AlGa4NSb4 in R3m
functional: optB88-vdW
D(E) averaged from about 0.2 eV below to about 0.2 eV above EF: 0.125 states/eV per atom